First-principles data

At the DFT-LDA level, ordered Si₀.₅Ge₀.₂₅Sn₀.₂₅ [P3m1] (+3% uniaxial strain along [11-20], other dimensions held) shows a mean distance to the nearest neighbour of 2.440 Å, a shortest distance from Ge to its first shell of neighbours of 2.382 Å and a longest distance from Ge to its first shell of neighbours of 2.647 Å. At the GFN1-xTB (tight binding) level, ordered In₀.₄Ga₀.₆P [R3m] (at 6 GPa) (remark: without LO-TO splitting) shows a highest zone-center phonon frequency of 424 cm-1.